alpha-GeTe by HSE06 => assured HSE06 hole DOS effective mass 0.83 m_0
wurtzite GaN (P63mc) by HSE06 => assured HSE06 hole DOS effective mass 2.36 m_0
InGa2N3 (Cmc2_1) by HSE06 => assured HSE06 hole DOS effective mass 1.97 m_0